r²SCAN+rVV10 predicts that AsP in P-3m1 has a partial DOS of As 4s states at EF per eV and As atom of 0.009, a partial DOS of As 4p states at EF per eV and As atom of 0.043 and a partial DOS of P 3p states at EF per eV and P atom of 0.050.
r²SCAN predicts that Ca12Zn6Ga in Im-3 has a partial DOS of Ca 3d states at EF per eV and Ca atom of 0.42, a partial DOS of Zn 3d states at EF per eV and Zn atom of 0.004, a partial DOS of Ga 4s states at EF per eV and Ga atom of 0.007 and a partial DOS of Ga 4p states at EF per eV and Ga atom of 0.71.
r²SCAN gives LaMgRu in Cmce a partial DOS of La 5d states at EF per eV and La atom of 0.84, a partial DOS of La 4f states at EF per eV and La atom of 0.081 and a partial DOS of Ru 4d states at EF per eV and Ru atom of 0.41.
r²SCAN gives LaY2Ga4 in Immm a partial DOS of La 5d states at EF per eV and La atom of 0.67, a partial DOS of La 4f states at EF per eV and La atom of 0.080, a partial DOS of Y 4d states at EF per eV and Y atom of 0.98, a partial DOS of Ga 4s states at EF per eV and Ga atom of 0.018 and a partial DOS of Ga 4p states at EF per eV and Ga atom of 0.21.
r²SCAN predicts that ScAuAl4Ge2 in R-3m has a partial DOS of Sc 3d states at EF per eV and Sc atom of 0.63, a partial DOS of Au 5d states at EF per eV and Au atom of 0.024, a partial DOS of Al 3p states at EF per eV and Al atom of 0.12, a partial DOS of Ge 4s states at EF per eV and Ge atom of 0.015 and a partial DOS of Ge 4p states at EF per eV and Ge atom of 0.11.
r²SCAN gives Nb5Al4 in P63/mcm a partial DOS of Nb 4d states at EF per eV and Nb atom of 0.72 and a partial DOS of Al 3p states at EF per eV and Al atom of 0.20.
r²SCAN gives Mn2Fe in Cm a partial DOS of Mn 3d states at EF per eV and Mn atom of 0.39 and a partial DOS of Fe 3d states at EF per eV and Fe atom of 0.49.
r²SCAN predicts that Mo6Ga31 in P-1 has a partial DOS of Mo 4d states at EF per eV and Mo atom of 0.55, a partial DOS of Ga 4s states at EF per eV and Ga atom of 0.035 and a partial DOS of Ga 4p states at EF per eV and Ga atom of 0.21.
r²SCAN gives Ca2Cu2Ga3 in C2/m a partial DOS of Ca 3d states at EF per eV and Ca atom of 0.38, a partial DOS of Cu 3d states at EF per eV and Cu atom of 0.099, a partial DOS of Ga 4s states at EF per eV and Ga atom of 0.044 and a partial DOS of Ga 4p states at EF per eV and Ga atom of 0.37.
r²SCAN predicts that BaMn2C2 in I4/mmm has a partial DOS of Ba 5d states at EF per eV and Ba atom of 0.18, a partial DOS of Mn 3d states at EF per eV and Mn atom of 0.32 and a partial DOS of C 2p states at EF per eV and C atom of 0.12.
r²SCAN gives Ta3VCr8 in P3m1 a partial DOS of Ta 5d states at EF per eV and Ta atom of 0.48, a partial DOS of V 3d states at EF per eV and V atom of 1.14 and a partial DOS of Cr 3d states at EF per eV and Cr atom of 0.84.
r²SCAN predicts that Ir2Cu2Zn3 in P-1 has a partial DOS of Ir 5d states at EF per eV and Ir atom of 0.84, a partial DOS of Cu 3d states at EF per eV and Cu atom of 0.13 and a partial DOS of Zn 3d states at EF per eV and Zn atom of 0.015.